Within BEEF-vdW on rev-vdW-DF2 geometries, an ordered monolayer of the thiol C10H5F17S (R-SH → RS* + ½ H2, R = 1H,1H,2H,2H-perfluorodecyl) on bare tetragonal W2N(001), of the β-Mo2N type (2.73 molecules per nm², 1 per cell) (remark: not checked against measurements) is found to have a work function of the uncoated surface of 4.18 eV.
Within HSE06 hybrid DFT, a silicon-on-phosphorus substitution in ordered Ga0.75Al0.25P [P-43m] (an ordered alloy) (remark: not converged with the cell's size; not checked against measurements) is found to have an emission width at 300 K (electron capture at charge 0) of 0.32 eV.
Within r2SCAN meta-GGA, an O atom (bonded to 2 In and 1 Zn; 2.65 Å from the defect) at interstitial H (charge -1; as H on metal; nearest metals In at 1.9 Å, In at 2.0 Å, Zn at 2.5 Å, In at 3.0 Å and In at 3.6 Å) in a-In–Ga–Zn–O with cation ratio In:Ga:Zn = 10:1:1 (remark: not checked against measurements; a learned potential made the glass; usually not the lowest form at this charge; without the cell's charged background, about 0.2 eV higher per unit of positive charge; with the core hole its sign may differ) is found to have an initial-state O 1s binding-energy shift (relative to its element's mean in the defect-free film) of -0.73 eV and an initial-state O 1s binding-energy shift (relative to the same atom without the defect) of -0.25 eV.
Within RPBE ΔSCF on r2SCAN+rVV10 geometries, an F atom (bonded to Ta, and to Ir of the surface; one of 2 alike) of intact adsorbed TaF5 on bare (111)-oriented iridium surface (coverage 0.98 per nm²) (remark: its lab check passed, but had no case like this) is found to have a core-level F 1s binding energy (from the Fermi level, calibrated to one measured line) of 683.93 eV.
The step running along the [0001] direction on the (10-10) facet of Co [P6_3/mmc] (unreconstructed, terrace ending in a close pair of planes, one layer high, from the vicinal (3-1-20) surface with terraces 6.1 Å wide, second lowest-energy edge termination in PBEsol, whose least coordinated atom is Co with 5 neighbours) was studied in r2SCAN+rVV10 on rescaled PBEsol geometries (remark: this method missed its lab check; a single point with large forces left, so relaxing it would change the energy), where its step formation energy per period equals 1010 meV and its step formation energy per length equals 252.2 meV/Å.
Within r2SCAN+rVV10 on rev-vdW-DF2 geometries, an ordered monolayer of the phosphonic acid C6H6F9O3P (R-PO(OH)2 → RPO3H* + H*, R = 1H,1H,2H,2H-perfluorohexyl, H* on a surface anion) on (001) face of bare monoclinic HfO2 (remark: not checked against measurements; the surface may rebuild to a lower form; a small difference, which magnifies errors; at one density or more, protons moved, so the layer isn't quite the equation's product; at one density or more, includes a rearrangement of the surface) is found to have a reaction energy per added molecule (on going from 1.90 to 2.53 per nm², negative if favourable) of -3.2 eV and a reaction energy per added molecule (on going from 2.53 to 3.79 per nm², negative if favourable) of -3.5 eV.
A C atom (in C12H10Co2O6; bonded to O and Co; one of 5 alike) of reacted dicobalt hexacarbonyl tert-butylacetylene (rearranged) on p(2×1)-O/Mo(110) (0.5 ML, threefold hollow) (coverage 0.55 per nm²) was studied in RPBE ΔSCF on r2SCAN+rVV10 geometries (remark: not checked against measurements; other products may be lower), where its core-level C 1s binding-energy shift (relative to C bonded to O and Co in gaseous CCTBA, a mean over 6 such atoms, after adding the adsorbate-free surface's work function) equals -1.48 eV.
Within r2SCAN-D4/SMD//B3LYP-D4, the Si-Si bond oxidation of SiH3-SiH3 (silicon cluster model) by H2O2 in aqueous solution (no further explicit waters, etchant at 1 mol/L, one-step oxidation) (remark: this method missed its lab check) is found to have a Gibbs energy of the reactant complex relative to the separated reactants (25 °C) of 22.8 kJ/mol, a Gibbs energy of the transition state relative to the separated reactants (2 Si-O bonds form, Si-Si breaks and O-O breaks, 25 °C) of 152.1 kJ/mol and a Gibbs energy of the product complex relative to the separated reactants (25 °C) of -477.7 kJ/mol.